Task: estimate the PBEsol at r2SCAN's lattice result for a C_Si-Ge_Si pair in β-Si3N4 (defect charge +1, C1 point symmetry).
Answer: mean distance from C to 3 N neighbours (for the defect's C) 1.392 Å